Computed values

trigonal BaSr2FeSn2O9 (#164) by DFT (PBEsol) → average volume per atom 12.9 Å³ per atom
orthorhombic Ti8NbWN10 (#65) by PET-OMAD-S (machine-learned potential) → average volume per atom 9.5 Å³ per atom
tetragonal RbTl4AgO2S (#123) by r2SCAN meta-GGA → average volume per atom 28.7 Å³ per atom
LiCu3Cl4 (I-42m) by PET-OMAD-S (machine-learned potential) → average volume per atom 18.8 Å³ per atom
hexagonal Y3NiIn2Ga3 (#189) by r2SCAN meta-GGA → average volume per atom 21.2 Å³ per atom
trigonal Cd2ZnS2Te (#156) by Stillinger-Weber (force field) → average volume per atom 25.7 Å³ per atom
Zr2Nb9 (C2/m) by DFT-LDA → average volume per atom 17.9 Å³ per atom
monoclinic Pd8Al2Sb (#12) by r2SCAN meta-GGA → average volume per atom 15.3 Å³ per atom
tetragonal BaPtAuAsSb (#129) by PET-OMat-S (machine-learned potential) → average volume per atom 24.3 Å³ per atom
tetragonal Mg4Zr5 (#139) by EAM (force field) → average volume per atom 21.8 Å³ per atom
MgGe2O5 (C2/c) by MACE-MPA-0 (machine-learned potential) → average volume per atom 11.6 Å³ per atom
monoclinic AuCuSeS3 (#11) by PET-MAD-S 1.6 (machine-learned potential) → average volume per atom 20.9 Å³ per atom
monoclinic ZnGa2Po2Te2 (#5) by r2SCAN meta-GGA → average volume per atom 32.0 Å³ per atom
orthorhombic KRbAg2O4 (#38) by r2SCAN meta-GGA → average volume per atom 20.0 Å³ per atom
Sr3Au2Zn2As4 (C2/m) by PET-MAD-S 1.6+D3(BJ) (machine-learned potential) → average volume per atom 23.4 Å³ per atom
orthorhombic Zr2TiO4 (#69) by SevenNet-l3i5 (machine-learned potential) → average volume per atom 12.2 Å³ per atom